Calculated properties

With PBEsol, we obtain for SiTaTi in P4/nmm, No. 129 (remark: without LO-TO splitting) a highest optical phonon frequency at Γ of 429 cm⁻¹.